DFT results

Within ωB97M-V//PBE0-D3(BJ), the gas-phase reaction WCl4 → WCl3 + Cl is found to have a reaction enthalpy at 298 K of 363.6 kJ/mol. WF6 adsorbed on W(110) was studied in optB88-vdW//rev-vdW-DF2 (remark: the same calculation in rev-vdW-DF2 missed its lab check on binding energies; an adsorbed state has a lower form, perhaps behind a barrier; some starts fell apart, so it may be short-lived), where its harmonic free energy of adsorption at 10 Pa (200 °C) equals -0.18 eV, its harmonic free energy of adsorption at 10 Pa (300 °C) equals 0.05 eV and its harmonic free energy of adsorption at 10 Pa (400 °C) equals 0.28 eV. A substitutional Ta impurity at the Hf site (Ta_Hf) in ferroelectric orthorhombic HfO2 (net magnetization 2 μB (q = -1), 1 μB (q = -2)) was studied in r2SCAN (remark: one charge is never the lowest (negative U)), where its mass-weighted displacement ΔQ between the charge states (-1/-2) equals 9.02 amu^½ Å and its largest displacement of an atom between the charge states (-1/-2) equals 0.57 Å. A surface O atom (bonded to 2 Al, and to Mo of the adsorbate; 0.4 Å above the adsorbate-free surface's top heavy atom) beside reacted MoF6 (split into F4Mo (on Al and O) and 2 × F (on Al)) on bare, unpassivated (0001) surface of the α polymorph of Al2O3 (at a coverage of 0.73/nm²) was studied in HSE06 ΔSCF on r²SCAN+rVV10 geometries (remark: its lab check passed, but had no case like this; other products may be lower; less sure, as electrons probably drifted into a level that the hole pulls down), where its core-level O 1s binding energy (from the vacuum level of the adsorbate-free surface, calibrated to one measured line) equals 537.14 eV and its core-level O 1s binding-energy shift (relative to the substrate's own line) equals 1.90 eV. Within transition-state theory on r²SCAN+rVV10, a single Cu adatom at an Ni-substituted A-type step of Cu(111), with every second edge atom replaced by Ni (remark: this method missed its lab check on barriers; the added element's arrangement is assumed) is found to have a rate per path of descending the step by a hop (25 °C) of 800 s⁻¹, a rate per path of descending the step by a hop (100 °C) of 63000 s⁻¹, a rate per path of descending the step by a hop (250 °C) of 9e+06 s⁻¹ and a rate per path of descending the step by a hop (400 °C) of 1.4e+08 s⁻¹. Nb (Im-3m) (fully relaxed (123)[-1-11] shear deformation) was studied in r2SCAN, where its volume change (at 1.4% shear strain) equals 0.0 %. Within HISS, a substitutional Y impurity at the Si site (Y_Si) in β-Si3N4 (net magnetization 2 μB (q = +1), 1 μB (q = 0)) (remark: it has rearranged away from the named sites; such barriers missed their lab check, and real ones can be far lower) is found to have a classical capture barrier from the configuration-coordinate curves (hole capture at charge 0) of 0.01 eV and a Marcus capture barrier (hole capture at charge 0) of 0.02 eV. the gas-phase dissociative electron attachment e⁻ + Li(Me-amd) → Li⁻ + Me-amd (Me-amd: N,N'-dimethylacetamidinato) was studied in PBE0-D3(BJ)//ωB97X-D3(BJ) (remark: not checked against measurements), where its thermochemical threshold energy at 0 K equals 3.06 eV. An O atom (bonded to 1 In and 3 Zn; 3.28 Å from the defect) at an O vacancy (charge 0; the missing O was bonded to 1 In, 1 Ga and 1 Zn; nearest metals In at 1.6 Å, Ga at 1.7 Å, Zn at 1.8 Å, In at 3.7 Å and Zn at 4.0 Å) in amorphous InGaZnO4 with a low mass density of 4.75 g cm⁻³ was studied in LAK on r²SCAN geometries (remark: such values missed their lab check; a learned potential made the glass), where its quadrupole coupling C_Q of ¹⁷O equals 1.60 MHz. dissociative electron attachment to gas-phase Si(NH2)4 producing Si(NH2)3⁻ and NH2 was studied in PBE0-D3(BJ)//ωB97X-D3(BJ) (remark: not checked against measurements), where its thermochemical threshold energy at 0 K equals 4.04 eV. Within r2SCAN, Sb substituting for Si at the coincidence interface of tetragonal MoSi2(110) with Ti-terminated TiN(111) (one solute atom per 0.71 nm², matched at 4:9 surface cells, rotated by 0.1°, TiN strained by 0.9% and 0.6%) (remark: this method missed its lab check; an idealized interface, with no sites tried inside the TiN; the conductor would break within itself first) is found to have a Rice-Wang change in the work of separation per solute atom (negative if embrittling) (solute on the MoSi2 fracture surface) of -2.03 eV and a change in the work of separation per area (solute on the MoSi2 fracture surface) of -0.46 J/m². Within LC-ωPBE-D3(BJ)/SMD//B3LYP-D4 with no outer waters, aqueous complex formation ([Zn(H2O)6]^2+ + H2PO2^- = [Zn(H2PO2)(H2O)5]^+ + H2O) (ligand, in any protonation state: hypophosphite) (remark: the same calculation in ωB97M-V/SMD missed its lab check; the method's mean absolute error on like measurements is 8.8 log units) is found to have a log10 of the binding constant at 25 °C of 6.4. Within HSE06, A15 Zr3Au (Pm-3n) (r2SCAN-relaxed structure) is found to have a mean Fermi velocity of 4.63 ×10⁵ m/s. The V_Ni–H complex in Ni3Si (Pm-3m) (hydrogen with 5 Ni in its first coordination shell) was studied in r²SCAN+rVV10 on rescaled r²SCAN geometries (remark: not checked against measurements), where its binding energy of interstitial H to the vacancy (positive if they attract, without zero-point energy) equals 0.47 eV and its binding energy of interstitial H to the vacancy (positive if they attract, with zero-point energy from r2SCAN) equals 0.48 eV. Within RPBE//rev-vdW-DF2, the elementary step CH2C(CH)OH* + * → CH2COH* + CH* on Ir(111) is found to have an activation barrier from the adsorbed reactant of 0.56 eV. the gas-phase dissociation Mg(NH2)(NEt2)⁺ → Mg(NH2)⁺ + NEt2 was studied in ωB97M-V//ωB97X-D3(BJ) (remark: not checked against measurements), where its dissociation energy at 0 K equals 3.01 eV. Within r²SCAN+rVV10//rev-vdW-DF2, solid In(C5H7O2)3 (hypothetical molecular crystal built by substitution into the Cr analogue's structure, P21/c, 4 f.u. per primitive cell) (remark: the same calculation in rev-vdW-DF2 missed its lab check on differences between like compounds; melting and decomposition are ignored; a very soft mode may overstate the entropy and pressure) is found to have a log10 of the vapor pressure in Pa (25 °C) of -4.2, a log10 of the vapor pressure in Pa (50 °C) of -2.3, a log10 of the vapor pressure in Pa (100 °C) of 0.8, a log10 of the vapor pressure in Pa (150 °C) of 3.1 and a sublimation temperature at a vapor pressure of 1 Torr of 400 K. Within scalar-relativistic Hartree-Fock, a pair of neutral P and Tc atoms in vacuum (lowest unrestricted SCF solution located) (remark: unlike r2SCAN's) is found to have a net number of unpaired spins (1.5 Å apart) of 4, a net number of unpaired spins (1.6 Å apart) of 4 and a net number of unpaired spins (1.8 Å apart) of 4. layered hexagonal phase of AlN containing magnesium at 16.7% and tantalum at 8.33% of the cation sites, constrained to stay flat (epitaxial constraint: wurtzite-phase (0001), biaxial strain -1%, single quasirandom configuration, Al36Mg8Ta4N48) was studied in PBEsol (remark: the same calculation in HSE06 missed its lab check), where its calculated band gap (counting any defect levels) equals 0.48 eV. Within r²SCAN+rVV10, the band of the bend of NH bonded to Al and Hf (the lower in wavenumber of 2 such; one mode per cell) at the reacting site after the step N-H* + HfCl4 → N-HfCl3* + HCl on AlN(10-10) slab with a single H adsorbed on every top-layer N and a single NH2 on every top-layer Al (cell covering 0.9 square nanometres) (remark: noisy force constants; the product may have lower forms) is found to have a harmonic wavenumber of 754 cm-1. Within rev-vdW-DF2 + harmonic transition-state theory, inward diffusion of H at the Si-terminated PtSi(011) surface (axes b < a < c, 1.3 H atoms/nm², from its most stable site on the surface to that up to 2.37 Å deep, no tunneling) (remark: not checked against measurements; run without spin, though it may be magnetic) is found to have a log10 of the rate constant in s⁻¹ (200 °C) of -6.9, a log10 of the rate constant in s⁻¹ (300 °C) of -3.4 and a log10 of the rate constant in s⁻¹ (400 °C) of -0.9. InGaZnO4 (R3m) with Ta on 25% of the Zn sites (3.1×10²¹ cm⁻³) (crystal with Ga and Zn in separate layers, periodic array of neutral dopants, at the undoped r2SCAN lattice, site symmetry m, no spin-orbit coupling) was studied in HSE06 on r²SCAN geometries (remark: not checked against measurements; another form is close in energy, and other methods may prefer it; the Fermi level is uncertain), where its Fermi level above the conduction band edge equals 2.772 eV. One He atom in amorphous Si2N2O (at one cell's lowest site, centred 3.08 Å from the nearest atom of the undisturbed glass, closest contact He to O 3.08 Å) was studied in r²SCAN+rVV10 (remark: not checked against measurements; a learned potential made the glass), where its solution energy (from the free gas, negative if bound) equals -0.06 eV and its zero-point correction to the solution energy equals 0.02 eV. Within B2GP-PLYP-D3(BJ)//ωB97X-D3(BJ), gaseous SnEt2 (name: diethyltin) (remark: not checked against measurements) is found to have a vertical ionization energy of 7.71 eV, an adiabatic ionization energy of 7.35 eV, a vertical electron affinity of 0.69 eV, an adiabatic electron affinity of 0.79 eV and an anion vertical detachment energy of 0.83 eV.